Computed values

DFT-HSE06 run on NaBaCr2F9 (P21/c) finished: calculated E_gap = 5.57 eV
r2SCAN+rVV10 run on C15H16N4O2 (Cc, No. 9) finished: N 2p electron count per atom (filled states) = 3.6, nitrogen 2p band centre (filled states only, valence band top at zero) = -3.96 eV